| crystal | symmetry | system | theory | result |
|---|---|---|---|---|
| Ge$_{2}$NiY | Cmcm, orthorhombic | - | DFT-r2SCAN | electron-phonon coupling strength 0.51; Σλ_ν/λ for the three lowest phonon branches (ν = 1–3) 25 %; T$_{c}$ 1.2 K; superconducting Tc from anisotropic theory 1.5 K; critical temperature T$_{c}$ estimated with McMillan's equation 1.3 K; Allen–Dynes T$_{c}$ 1.4 K |
| Rh$_{2}$Si | Pnma, orthorhombic | - | DFT-r2SCAN | average vibrational frequency of the rhodium atoms 168 cm^-1; average vibrational frequency of the silicon atoms 302 cm^-1 |
| YB2C2 | P4/mbm | holes | HSE06 with spin–orbit coupling | Seebeck coefficient (1e+18 cm⁻³ doping, 300 K) -4 μV/K; Seebeck coefficient (1e+19 cm⁻³ doping, 300 K) -4 μV/K; Seebeck coefficient (1e+20 cm⁻³ doping, 300 K) -5 μV/K; Seebeck coefficient (1e+21 cm⁻³ doping, 300 K) -5 μV/K |
| Bi2Ge3Te6 | R-3m | - | HSE06 with spin–orbit coupling | intrinsic conductivity per unit relaxation time (σ/τ) at room temperature 0.038 ×10¹⁸ per Ω m s; intrinsic conductivity per unit relaxation time (σ/τ) at T = 600 K 0.79 ×10¹⁸ per Ω m s; intrinsic conductivity per unit relaxation time (σ/τ) at T = 900 K 2.6 ×10¹⁸ per Ω m s |